First-principles data

Formula; Symmetry; System; Functional; Remark; Result
PdNi; P6̄m2, no. 187; -; r²SCAN; doubtful: the cells may be in different spin or electronic states, so their differences needn't come from the stated change; "DOS near E_F (about ±0.4 eV) 1.311 states/eV per atom; near-E_F spin polarization -74.59 %; largest local spin magnetic moment μ_spin 0.892 μB"
CdPd₇Si₄; Cm, no. 8; pair in the far arrangement; PBE; doubtful: the cells may differ in a second way, such as a distortion that only some of them made, so their differences needn't come from the stated change; DOS near E_F (about ±0.4 eV) 0.315 states/eV per atom
Ti2SiGe3; P2/c; -; LDA; -; DOS near E_F (about ±0.4 eV) 0.372 states/eV per atom
Zr3C2; R-3c; -; r2SCAN+rVV10+SOC; -; DOS near E_F (about ±0.4 eV) 0.564 states/eV per atom